Formula; Space group; System; Theory; Remark; ⁶⁹Ga isotropic hyperfine coupling [MHz]; ⁶⁹Ga anisotropic hyperfine parameter b (A∥ = a + 2b) [MHz]
wurtzite GaN; P63mc; Fe on Ga's site next to O on N's site, charge 0, spin 2, about Cs symmetry, nucleus: Ga with 4 N at 1.90 to 1.96 Å, 3.28 Å from the atom with the most spin; DFT-HSE06; the isotropic part lacks core polarization; -3.62; 0.51